TASK on r2SCAN geometries gives heavily Ga-doped 4H-SiC (P6_3mc) with 2.78% substitution on the C sublattice (1.3×10²¹ cm⁻³) (periodic array of neutral dopants, site beside 4 Si (hexagonal), at the undoped r2SCAN lattice, site symmetry 3m, no spin-orbit coupling) (remark: not checked against measurements; another form is close in energy, and other methods may prefer it; the valence band edge is ill-defined) a computed mean energy of the minority-spin Ga p level in the gap (above the valence band edge) of 1.08 eV, a computed bottom of the minority-spin Ga p level in the gap (above the valence band edge) of 0.57 eV, a computed top of the minority-spin Ga p level in the gap (above the valence band edge) of 1.79 eV, a filling of the minority-spin Ga p level in the gap of 68 % and a share on Ga of the minority-spin Ga p level in the gap of 32 %.